Calculated properties

formula & system & method & remark & core-electron binding energy shift ΔCEBE of In 3d from the In mean in the defect-free film [eV] \\
\hline
a-In–Ga–Zn–O with cation ratio In:Ga:Zn = 2:1:3 & In atom (neighbours O at 2.10, 2.11, 2.15, 2.27 and 2.41 Å; H at 1.90 Å; nearest metal In at 3.17 Å; 1.9 Å from the defect) at an O vacancy holding one H (charge -1; as H on metal; the missing O was bonded to 2 In and 2 Zn; nearest metals In at 2.2 Å, In at 2.3 Å, Zn at 2.4 Å, Ga at 2.9 Å and Zn at 3.0 Å) & r²SCAN ΔSCF & not checked against measurements; a learned potential made the glass; it may ionize in a larger cell; metals trap two of the electrons, and in HSE06 such forms are almost never as stable as charge +1; without the cell's charged background, about 0.2 eV higher per unit of positive charge & -0.34 \\